Simulation summary

crystal, space group, system, theory, remark, result
CdIn2Se4, I-42m, (001) surface, "HSE06, as a correction to r2SCAN+rVV10", about 0.7 eV more on a face of like energy, ionisation energy by HSE06 at the most stable face 5.98 eV; electron affinity by HSE06 4.32 eV
ordered Mg₀.₂₅Cd₀.₇₅O, P4̄3m, -, DFT-HSE06, -, net moment 0.00 μB/atom
neodymium cobalt silicide (NdCoSi₂), Cmcm, "(110)-oriented surface, no spin", DFT-r2SCAN, -, work function 3.06 eV
barium platinum oxide (Ba₈PtO₂), C2/m, -, DFT-r2SCAN, the magnetic order is undecided, largest atomic moment 0.02 μB; magnetisation 0.01 T; size of the spin polarisation at Fermi level 5 %